Simulation summary

A Ga atom (neighbours O at 1.80, 1.88 and 1.89 Å; H at 1.61 Å; nearest metal Zn at 2.88 Å; 1.61 Å from the defect) at an O vacancy holding one H (charge +1; as H on metal; the missing O was bonded to 1 In and 2 Ga; nearest metals Ga at 1.8 Å, Ga at 2.0 Å, In at 2.5 Å, In at 3.2 Å and Zn at 3.2 Å) in amorphous InGaZnO4 quenched at 270 K/ps was studied in LAK on r2SCAN geometries (remark: such values missed their lab check; a learned potential made the glass; includes a lasting rearrangement of the glass), where its ⁷¹Ga NMR quadrupolar coupling parameter C_Q equals -6.3 MHz and its asymmetry ηQ of the quadrupole coupling tensor equals 0.39.
A Ga atom (bonded to 4 O; 2.78 Å from the defect) at interstitial H (charge +1; as a hydroxyl; nearest metals Ga at 2.4 Å, Ga at 2.5 Å, Ga at 2.8 Å, Ga at 3.3 Å and Ga at 3.3 Å) in amorphous-phase Ga2O3 was studied in HSE06 on r2SCAN geometries (remark: such values missed their lab check; a learned potential made the glass; includes a lasting rearrangement of the glass), where its ⁷¹Ga NMR quadrupolar coupling parameter C_Q equals 14.5 MHz.
Within r2SCAN, a Ga atom (bonded to 5 O; 3.39 Å from the defect) at interstitial H (charge -1; as H on metal; nearest metals Ga at 1.6 Å, Ga at 2.5 Å, In at 2.7 Å, Ga at 2.9 Å and Ga at 3.4 Å) in amorphous multicomponent oxide with In, Ga and Zn cations in a mole ratio of 1:4:1 (remark: such values missed their lab check; a learned potential made the glass; usually not the lowest form at this charge) is found to have a ⁷¹Ga NMR quadrupolar coupling parameter C_Q of -8.1 MHz and an asymmetry ηQ of the quadrupole coupling tensor of 0.26.
A Ga atom (bonded to 4 O; 3.89 Å from the defect) at interstitial H (charge -1; as H on metal; nearest metals Zn at 1.6 Å, Zn at 1.7 Å, Ga at 2.3 Å, Zn at 2.9 Å and Zn at 3.0 Å) in amorphous multicomponent oxide with In, Ga and Zn cations in a mole ratio of 1:3:6 was studied in r2SCAN (remark: such values missed their lab check; a learned potential made the glass; usually not the lowest form at this charge; the sign means little, as η is near 1), where its ⁷¹Ga NMR quadrupolar coupling parameter C_Q equals -22.1 MHz and its asymmetry ηQ of the quadrupole coupling tensor equals 0.92.